First-principles data

Within DFT-r2SCAN, the (Si_Hf–Vac_O) defect complex in monoclinic hafnium oxide (P21/c) (remark: some electrons of Si_Hf–v_O(-4) may be the host's own) is found to have a metastable (4-/3-) transition level above the valence band of 4.33 eV.
The (C_O–Ga_Zr) defect complex in monoclinic zirconia was studied in DFT-r2SCAN (remark: the host may rearrange around C_O–Ga_Zr(+5); C_O–Ga_Zr(+5) may not be converged), where its metastable (4+/5+) transition level above the valence band equals 2.29 eV.
The (Ge_Al–Si_Al) defect complex in α-alumina was studied in DFT-r2SCAN, where its metastable (+/2+) double donor level above the valence band equals 4.55 eV, its metastable (0/+) donor level above the valence band equals 4.08 eV, its metastable (-/0) acceptor level above the valence band equals 6.36 eV and its metastable (2-/-) double acceptor level above the valence band equals 5.42 eV.
The (Al_Zr–Al_Zr) defect complex in monoclinic HfZrO4 (HZO) (Pc) (modeled as an ordered alloy) was studied in DFT-r2SCAN, where its metastable (2-/-) double acceptor level above the valence band equals 0.59 eV.
Within DFT-HSE06, the (Hf_Si–Li_i) defect complex in low quartz (silica) is found to have a metastable (0/+) donor level above the valence band of 6.46 eV and a metastable (0/+) donor level below the conduction band of 1.32 eV.